MgB4 (001)/TiO2 (101) (P42/mnm) heterointerface, lattice match 3 by r2SCAN+rVV10 with HSE06 band edges → valence-band edge of MgB4 above that of TiO2 2.70 eV, conduction-band edge of MgB4 above that of TiO2 -0.00308 eV
monolayer MgI2 stacked on monolayer SnS2 by r2SCAN+rVV10 → E_b 10.2 meV/Å^2, d_int 3.61 Å, interfacial dipole step ΔV -0.0601 eV
V2C (110) grown on Ag (110) by r2SCAN+rVV10 → ideal work of separation (W_sep) 3.48 J m-2, shortest nearest-neighbour distance across the interface 2.67 Å, contact potential V_c -0.485 eV
monoclinic Al2O3 (100) grown on MgB4 (001) by r2SCAN+rVV10 → ideal work of separation (W_sep) 0.882 J m-2, shortest nearest-neighbour distance across the interface 1.66 Å, interface dipole barrier -1.92 eV
SrGa4 (103) grown on BaMg2As2 (10-11) by r2SCAN+rVV10 (remark: this method failed a lab check: work of separation) → ideal work of separation (W_sep) 1.02 J m-2
La2SiO5 (−101)/Sn (100) interface by r2SCAN+rVV10 (remark: this method failed a lab check: a work of adhesion's change between two substrates) → separation work 0.570 J m-2, effective work of adhesion min(W_sep, 2γ_metal) 0.569 J m-2, Young–Dupré contact angle 92.4 degrees
Y2C (0001) grown on BiOF (001), lattice match 2 by r2SCAN+rVV10 (remark: this method failed a lab check: work of separation) → ideal work of separation (W_sep) 2.83 J m-2
Bi12GeO20 (100)/Zr3GeO8 (001) heterointerface by r2SCAN+rVV10 with HSE06 band edges → valence-band edge of Bi12GeO20 above that of Zr3GeO8 0.827 eV, conduction-band edge of Bi12GeO20 above that of Zr3GeO8 -1.52 eV
CuScO2 (11-22)/Sr2Nb2O7 (010) heterointerface by r2SCAN+rVV10 with HSE06 band edges → valence-band edge of CuScO2 above that of Sr2Nb2O7 2.75 eV, conduction-band edge of CuScO2 above that of Sr2Nb2O7 2.35 eV
Al (100) grown on CaHCl (001) by r2SCAN+rVV10 → shortest nearest-neighbour distance across the interface 3.59 Å, interface dipole barrier 0.198 eV
YCuAl intermetallic (No. 189), (20-21) surface plane by r²SCAN → surface energy σ 1.44 J m-2
K2SnCl6 (100) grown on BaTe (100) by r2SCAN+rVV10 → ideal work of separation (W_sep) 0.248 J m-2, shortest nearest-neighbour distance across the interface 3.13 Å, interface dipole barrier -0.424 eV